Crystal & Symmetry & measured & Method & Computed electronic band gap [eV] \\
\hline
C26H26Br2N4O2 & P-1 & - & HSE06 & 1.86 \\
C15H11ClLiN3O4 & P-1 & - & HSE06 & 3.61 \\
cubic SrCu$_{3}$Mn$_{4}$O$_{12}$ & No. 204 & - & HSE06 & 1.21 \\
monoclinic NaYAs$_{2}$O$_{7}$ & No. 5 & - & r²SCAN & 4.56 \\
C22H24N2O6 & P-1 & - & HSE06 & 2.26 \\
monoclinic Y$_{2}$Co & No. 12 & - & r²SCAN & 0.00 \\
omeiite (OsAs2) & Pnnm & band gap 0.9 eV (C18) & HSE06 & 1.27 \\
Ti3SnO8 & P2 & - & GW (G₀W₀@r2SCAN) & 4.16 \\